First-principles data

TiAu8 (space group I4/mmm) by PET-OMat-S (machine-learned potential) → bulk modulus B 132 GPa
CoCuAgAl2 (space group Cmcm) by EAM (force field) → bulk modulus B 117 GPa
InGaS2 (space group P21/m) by GGA-PBEsol → bulk modulus B 17 GPa
Ti3PdNi2 (space group P4/mmm) by EAM (force field) (remark: doubtful: it relaxed to a cell whose proportions differ from the given one's by over 8%) → bulk modulus B 130 GPa
FeIr2Ni8 (space group C2/m) by r2SCAN meta-GGA (remark: doubtful) → bulk modulus B 235 GPa
Nb2W2Mo3 (space group C2/m) by GGA-PBEsol → bulk modulus B 263 GPa
Ba3Mg5ZnSb6 (space group P31m) by PET-OMat-S (machine-learned potential) → bulk modulus B 37 GPa
Fe4Co2PtNi9 (space group Pmmm) by PET-OMat-S (machine-learned potential) → bulk modulus B 154 GPa
ThTlAuS3 (space group Cmcm) by PET-OMat-S (machine-learned potential) → bulk modulus B 25 GPa
Li2CdSiTe4 (space group I-42m) by r2SCAN meta-GGA → bulk modulus B 29 GPa
NiIn6Bi2 (space group P-62m) by PET-OMat-S (machine-learned potential) → bulk modulus B 47 GPa
In3Ga3S2Te4 (space group Cm) by rVV10 → bulk modulus B 24 GPa
MgRh4In3 (space group I4/mmm) by SevenNet-0 (machine-learned potential) → bulk modulus B 151 GPa
Sr3Pt4Zn4 (space group I-43m) by GGA-PBEsol → bulk modulus B 79 GPa
Rb6Te5Se (space group P31m) by SevenNet-0+D3(BJ) (machine-learned potential) (remark: doubtful: it relaxed to a cell whose proportions differ from the given one's by over 8%) → bulk modulus B 17 GPa
Hf2TiPt2NiAl3 (space group Amm2) by HSE06 hybrid DFT → bulk modulus B 168 GPa
In2Ga6As2Bi5Sb (space group Fmm2) by PET-OMAD-S (machine-learned potential) → bulk modulus B 43 GPa
WRh (space group P4/mmm) by PET-OMAD-S (machine-learned potential) → bulk modulus B 274 GPa
Hf2B3C (space group Imm2) by MACE-MPA-0 (machine-learned potential) → bulk modulus B 239 GPa
ZrRh5Al4 (space group P4/mmm) by SevenNet-0 (machine-learned potential) → bulk modulus B 197 GPa
HfFe4Ni (space group F-43m) by r2SCAN meta-GGA → bulk modulus B 161 GPa
CaMg2S3 (space group P-3m1) by N12 → bulk modulus B 73 GPa
Y3Ga2Sn2 (space group C2/m) by r2SCAN meta-GGA → bulk modulus B 71 GPa
Cd3ZnSTeSe2 (space group Amm2) by GGA-PBEsol → bulk modulus B 51 GPa